Calculated properties

Task: estimate the DFT-r2SCAN result for Li diffusing by the vacancy mechanism in cubic ZrC [Fm-3m, cubic] (replacing zirconium, with a zirconium-site vacancy as its partner).
Answer: q_Bader(Li) at the transition state 0.83 e, μ(Li) at the transition state 0.02 Bohr magnetons, relaxation volume ΔV_rel at the transition state 13.5 Å3 and minimum Li-C distance at the transition state 1.96 Å